{"compound": "I1 K1 Ni1 O6", "space_group": "P312", "system": "+2.4% uniaxial strain along [0001]", "method": "GGA-PBEsol", "remark": "doubtful: two programs disagree under PBEsol", "average electron effective mass [m0]": 3.79}
{"compound": "ordered BaIn0.5Al0.5", "space_group": "R3m", "method": "GGA-PBEsol", "E_form [eV/atom]": -0.26}